InAl2P3 (space group Cmc21) by HSE06 hybrid DFT -> calculated band gap 2.5 eV